Calculated properties

According to DFT-PBE, a neutral Mg monovacancy (site 1 of 2) in Mg4MnO5 (magnesium manganese oxide) (R-3m, no. 166) (40-site supercell, all Δμ = 0 relative to the elemental phases) has a formation energy E_f of 3.53 eV. At the PET-MAD-S 1.6 (machine-learned potential) level, a neutral Mg-on-Li antisite in LiMg2Pt (R-3m) (under +2% of biaxial strain in the (111) plane, 32-atom cell, from the pure elements) shows a formation energy E_f of 0.29 eV. At the DFT-PBEsol level, a neutral Sn monovacancy (site 1 of 2) in SnSi4 (tin silicide) (Cm, no. 8) (30-atom host supercell, Si-rich regime) (remark: doubtful) shows a formation energy E_f of 2.63 eV. According to MACE-MPA-0+D3(BJ) (machine-learned potential), a neutral Se monovacancy (site 3 of 3) in Sb2TeSe (P3m1, no. 156) (36-site supercell, all Δμ = 0 relative to the elemental phases) has a formation energy E_f of 1.81 eV. According to DFT (LDA), a neutral Ti vacancy (next to 2 Ir, 4 Ni and 5 Si) in Ti4IrNi3Si4 (Pm) (24-atom cell, from the pure elements) (remark: doubtful: it includes the strain energy of another functional's geometry) has a formation energy E_f of 4.23 eV. At the DFT-PBEsol level, a neutral Zr monovacancy (site 1 of 2) in HfZr3O8 (hafnium zirconium oxide) (I-42m, no. 121) (24-site supercell, all Δμ = 0 relative to the elemental phases) shows a formation energy E_f of 16.93 eV. At the DFT (LDA) level, a neutral Sb-on-Mg antisite (site 5 of 7) in Mg14SnSb (magnesium tin antimonide) (Amm2, no. 38) (32-site supercell, all Δμ = 0 relative to the elemental phases) (remark: doubtful: it includes the strain energy of another functional's geometry) shows a formation energy E_f of -0.42 eV. At the MACE-MPA-0 (machine-learned potential) level, a neutral Mn vacancy in MnFe7N2 (P4/mmm) (40-atom cell, from the pure elements) shows a formation energy E_f of 1.25 eV. At the MACE-MPA-0 (machine-learned potential) level, a neutral Cd-on-Sn antisite (site 2 of 2) in Cd2Sn3O8 (cadmium tin oxide) (C2/m, no. 12) (26-site supercell, all Δμ = 0 relative to the elemental phases) shows a formation energy E_f of 4.72 eV. At the r2SCAN+D3(BJ) level, a neutral In vacancy in InGa2AlAs4 (P-4m2) (64-atom cell, from the pure elements) (remark: doubtful: it includes the strain energy of another functional's geometry) shows a formation energy E_f of 3.55 eV. According to DFT-PBE, a neutral In-on-Al antisite (site 1 of 3) in In2Al3Sb5 (indium aluminum antimonide) (P1, no. 1) (30-site supercell, all Δμ = 0 relative to the elemental phases) (remark: doubtful) has a formation energy E_f of 0.08 eV. According to DFT-PBE, a neutral Si monovacancy (next to 2 Ge, 7 Si, 2 Ta and 3 Ti) in TiTa2Ge2Si4 (C2, no. 5) (27-site supercell, all Δμ = 0 relative to the elemental phases) has a formation energy E_f of 2.30 eV. At the DFT-PBEsol level, a neutral Ge monovacancy (site 15 of 15) in Ge15Si (Pm, no. 6) (32-atom host supercell, Si-rich regime) (remark: doubtful) shows a formation energy E_f of 2.10 eV. According to PET-OMat-S (machine-learned potential), a neutral Al vacancy in Al4P2AsSb (P-42m) (32-atom cell, from the pure elements) has a formation energy E_f of 3.35 eV. At the MACE-MPA-0+D3(BJ) (machine-learned potential) level, a neutral C monovacancy (site 5 of 5) in SnSi4C5 (R3m, no. 160) (30-site supercell, all Δμ = 0 relative to the elemental phases) shows a formation energy E_f of -0.66 eV. According to optB88-vdW, a neutral Ga vacancy (site 1 of 4) in Ga4Se3S (Imm2) (32-atom cell, from the pure elements) (remark: doubtful: it includes the strain energy of another functional's geometry) has a formation energy E_f of 2.18 eV. At the MACE-MPA-0 (machine-learned potential) level, a neutral Ge-on-Al antisite in LaAlGe (lanthanum aluminum germanide) (I41md, no. 109) (30-site supercell, all Δμ = 0 relative to the elemental phases) shows a formation energy E_f of 0.06 eV. According to DFT-PBE, a neutral Co-on-Mo antisite in TaMoCo4 intermetallic (F-43m, no. 216) (24-site supercell, all Δμ = 0 relative to the elemental phases) (remark: doubtful: it includes the strain energy of another functional's geometry) has a formation energy E_f of -0.07 eV. According to rVV10, a neutral Se-on-Te antisite (site 2 of 7) in W4SeTe7 (Pm, no. 6) (24-site supercell, all Δμ = 0 relative to the elemental phases) has a formation energy E_f of -0.67 eV. At the DFT-PBE level, a neutral O vacancy (site 6 of 6) in BaPbS2O8 (Pmc21) (24-atom cell, from the pure elements) shows a formation energy E_f of 2.58 eV. According to DFT-r2SCAN, a neutral As interstitial in Tl3AsSe3 (R3m, no. 160) (28-site supercell, all Δμ = 0 relative to the elemental phases) has a formation energy E_f of 1.36 eV. According to DFT-PBEsol, a neutral N vacancy (site 2 of 6) in YScIn2Al2N6 (P3m1) (36-atom cell, from the pure elements) has a formation energy E_f of 2.66 eV. According to DFT-PBEsol, a neutral Ti vacancy in HfTiN2 (Pmmn) (32-atom cell, from the pure elements) has a formation energy E_f of 3.29 eV. According to DFT-r2SCAN, a neutral Os interstitial in CsOs2O6 (I41/amd) (36-atom cell, from the pure elements) (remark: doubtful) has a formation energy E_f of 3.62 eV.